formula  case  method  remark  harmonic freq. (intensity-weighted avg.) [cm-1]
hydroxylated α-Al2O3(0001), with 15.3 bridging OH per nm²  band of the rock of CH3 bonded to Si (mixed with the bend of OH bonded to two Al; the 2nd highest in wavenumber of 3 such; 2 modes per cell) at the reacting site after the step O-H* + SiMe3Cl → O-SiMe3* + HCl, 1.4 nm² cell  HSE06-D3(BJ)  such values missed their lab check in r2SCAN+rVV10; the product may have lower forms  769